Computed values

At the SCAN level, V_In⁰ in stannite CuZn2InSe4 (32-atom cell) shows a calculated largest energy gap near the Fermi level of 0.866 eV and a calculated electronic gap between occupied and empty levels of 0.000 eV.
According to LDA, O_F (1-fold site) in tin(IV) fluoride (SnF4) [I4/mmm, #139] (under +0.8% of biaxial strain in the (001) plane, 5% O) (remark: doubtful: it relaxed to a cell whose proportions differ from the given one's by over 8%) has a calculated largest energy gap near the Fermi level of 1.274 eV and a calculated electronic gap between occupied and empty levels of 0.000 eV.
According to PBEsol+D3(BJ), a neutral Se interstitial in In3GaTeSe3 [P3m1] (32-atom cell) has a calculated largest energy gap near the Fermi level of 0.287 eV and a calculated electronic gap between occupied and empty levels of 0.287 eV.
According to GGA-PBEsol, Ag substituting for Mg (6-fold site) in Mg3Sb2 [P-3m1] (under -1.5% of biaxial strain in the (0001) plane, 1 in 27) has a calculated largest energy gap near the Fermi level of 0.209 eV and a calculated electronic gap between occupied and empty levels of 0.000 eV. Experiment gives undoped Mg3Sb2 (hexagonal, P-3m1) a band gap of 0.82 eV.
According to GGA-PBE, Mg substituting for Li in NaLiNb2O6 [R3] (1 in 4) has a calculated largest energy gap near the Fermi level of 2.698 eV and a calculated electronic gap between occupied and empty levels of 0.000 eV.
At the HSE03 level, a neutral Zn-on-Cd antisite (site 3 of 3) in Cd3Zn3S5Te [P3m1] (36-atom cell) shows a calculated largest energy gap near the Fermi level of 0.871 eV and a calculated electronic gap between occupied and empty levels of 0.871 eV.
According to PBE0, Mn_Hg (next to 1 Se and 3 Te) in ordered HgSe0.5Te0.5 [P3m1, #156] (1 in 18) has a calculated largest energy gap near the Fermi level of 1.128 eV, a calculated electronic gap between occupied and empty levels of 1.128 eV and a maximum local spin moment of 4.371 Bohr magnetons.
At the PBE0 level, Si6C5Ge [R3] shows a calculated largest energy gap near the Fermi level of 2.966 eV and a calculated electronic gap between occupied and empty levels of 2.966 eV.